DFT results

formula; space group; case; functional; remark; result
Rh₂PdZn₃; P4/mmm, no. 123; -; GAM; -; density of states within about 0.4 eV of the Fermi level 0.520 states/eV per atom
CsC; Pnma; B substituting for C (6-fold site), 1 in 16; r2SCAN+D3(BJ)-ATM; -; "net spin moment of the cell 1 μB; largest spin moment on one atom 0.172 μB"
W₂Pt₄Ni₃; -; (100)-cut slab, thickness ≈ 8 Å, indices referred to the ordered cell, Pd substituted for the outermost Ni; GGA-PBEsol; -; work function 4.4 eV
Zr3Au2Zn4; C2/m; (001) surface, 7.0 Å film; HISS; -; density of states within about 0.2 eV of the Fermi level 0.493 states/eV per atom
skippenite (Bi2Se2Te); R-3m; Ag substituting for Bi, 1 in 14; LDA; doubtful: it includes the strain energy of another functional's geometry; substitution energy 1.3 eV
ordered FrCl₀.₂₅Br₀.₇₅; Pm-3m, no. 221; Te_Br defect, 1 out of 12; PBEsol+SOC; -; "net spin moment of the cell 0.925 μB; largest spin moment on one atom 0.359 μB; largest orbital moment on one atom, in size 0.241 μB"
FePd₂Cu; P4/mmm, no. 123; (110) surface, 3.8 Å thick layer; optPBE-vdW; -; net moment 1.0 μB per atom
Sc4C2F; R-3m; (11-20) surface, 8.2 Å film; HISS; -; work function 3.1 eV
Na₂Li₂SrP₂; R-3m, no. 166; -; r²SCAN; -; mean electron mass 0.42 electron masses
ZrRu₂Ge₂; I4/mmm, no. 139; -; GGA-PBEsol; -; bulk modulus 183 GPa
BaAu₃Ge; I4mm, no. 107; (100) surface, 4.7 Å thick layer; HSE; -; density of states within about 0.2 eV of the Fermi level 0.493 states/eV per atom
Ba₇Bi₃O₂; I4/mmm, no. 139; Bᵢ (q = 0) defect, 24-atom host supercell; HSE; doubtful: the average over energy may be far from the value at the Fermi level itself, and can even change the other way; density of states within about 0.4 eV of the Fermi level 0.253 states/eV per atom
Ag₂CuPS₄; I-4, no. 82; -; r²SCAN; -; calculated band gap 1.5 eV
ordered SnZnTe₁.₂₅Se₀.₇₅; Cmm2, no. 35; -; vdW-DF3-opt2; doubtful: it includes the strain energy of another functional's geometry; energy of mixing from SnZnSe2 and SnZnTe2 in the Pmn21 structure 11.74 meV/atom
MgPSe₃; -; S_Se defect in a sheet, 1 out of 24; r²SCAN; -; ionization potential 6.3 eV
Co2ZrSi2; I4/mmm; Mg substituting for Co, 1 in 10; LDA; doubtful: it includes the strain energy of another functional's geometry; substitution energy 2.7 eV
YTi₂Co₂; I4/mmm, no. 139; (100) surface, 16.4 Å thick layer; r2SCAN+rVV10; -; surface energy 2.2 J/m²
LaPd4Ag2; I4/mmm; neutral Ag-on-Pd antisite, 28-atom cell, from the pure elements; HSE; doubtful: it includes the strain energy of another functional's geometry; defect formation energy 0.5 eV
K₂H₆SnO₆; R-3, no. 148; -; mBEEF; -; "calculated widest gap near the Fermi level 4.728 eV; calculated gap between filled and empty levels 4.728 eV"
ordered Mg₀.₅Zn₀.₅Se; Cm, no. 8; Al_Zn defect (site 1 of 2), biaxially strained by +0.8% in the (10-10) plane ({211} in cubic notation), substituted fraction 1/8; DD-r2SCANH; doubtful; "net spin moment of the cell 0.000 μB; largest spin moment on one atom 0.000 μB"
Pt₂NiAg; P4/mmm, no. 123; -; EAM (force field); -; "elastic constant C44 58.24 GPa; Poisson's ratio (Hill average) 0.375; longitudinal speed of sound in a polycrystal 3.819 km/s; transverse speed of sound in a polycrystal 1.710 km/s; elastic Debye temperature 237.6 K"
Hg₆SSe₅; C2, no. 5; -; r2SCAN+D3(BJ); -; "calculated widest gap near the Fermi level 1.179 eV; calculated gap between filled and empty levels 1.179 eV"
ordered GaAs₀.₃₇₅Sb₀.₆₂₅; Pm, no. 6; V_Ga (q = 0) defect (site 5 of 8), 32-atom supercell, elemental reference states; MACE-MPA-0 (machine-learned potential); -; defect formation energy 1.2 eV
Ti₂WB₂; P4/mbm, no. 127; (100) surface, 6.0 Å thick layer; HSE; -; density of states within about 0.2 eV of the Fermi level 0.453 states/eV per atom